Relaxed structures from a DFT study of the gas-phase oxidative addition WCp2 + GeH4 → WH(GeH3)Cp2

They can include metastable forms and fragments. Learned potentials proposed many of the starting structures.

A free molecule (10 C, 1 Ge, 14 H and 1 W atoms, singlet), relaxed in ωB97X-D3(BJ):
26
pbc="F F F"
W -0.079 -0.118 -0.155
C -2.133 -0.839 0.634
H -3.073 -0.485 0.216
C -1.46 -0.26 1.742
H -1.814 0.583 2.331
C -0.252 -0.975 1.965
H 0.462 -0.786 2.764
C -0.204 -2.032 0.993
H 0.561 -2.803 0.938
C -1.366 -1.945 0.15
H -1.66 -2.637 -0.635
C 1.623 1.265 -0.997
H 1.715 2.334 -0.819
C 0.94 0.662 -2.086
H 0.392 1.198 -2.858
C 1.073 -0.758 -1.987
H 0.727 -1.488 -2.715
C 1.861 -1.012 -0.811
H 2.202 -1.989 -0.478
C 2.183 0.24 -0.186
H 2.796 0.393 0.7
Ge -0.684 2.298 0.509
H 0.113 2.874 1.719
H -0.466 3.345 -0.619
H -2.172 2.498 0.906
H -1.287 0.437 -1.219
